[HSE06+D3(BJ)] Se2 Te4 Zr3 (space group P-3m1): density of states within about 0.2 eV of the Fermi energy = 0.210 states/eV per atom
[HSE06] Fe2Pd3Au intermetallic (space group P4/mmm): density of states within about 0.2 eV of the Fermi energy = 0.314 states/eV per atom, spin polarization P close to the Fermi level = -31.84 %, maximum local spin moment = 3.544 μB
[HSE06] In2 N1 P1 (space group R3m): density of states within about 0.2 eV of the Fermi energy = 0.069 states/eV per atom
[HSE06] RhNiCuAl3 intermetallic (space group P4mm): density of states within about 0.2 eV of the Fermi energy = 0.219 states/eV per atom
[PBEsol] AuAg intermetallic (space group P-6m2): density of states within about 0.2 eV of the Fermi energy = 0.295 states/eV per atom, mean carrier speed at the Fermi energy = 12.43 10⁵ m/s, modulus of rigidity (Hill average) = 34.37 GPa, polycrystalline Young's modulus (Hill) = 95.55 GPa, C11 = 195.1 GPa, C12 = 136.6 GPa
[vdW-DF-cx] C2 P2 Ta3 Ti1 (space group P3m1): density of states within about 0.2 eV of the Fermi energy = 0.262 states/eV per atom
[r2SCAN] Ge1 Ru2 Si1 Y1 (space group I4mm) (remark: doubtful: the average over energy may be far from the value at the Fermi level itself, and can even change the other way): density of states within about 0.2 eV of the Fermi energy = 0.462 states/eV per atom
[rVV10] Hf1 Se1 Te1 (space group P3m1): density of states within about 0.2 eV of the Fermi energy = 0.182 states/eV per atom, mean carrier speed at the Fermi energy = 3.189 10⁵ m/s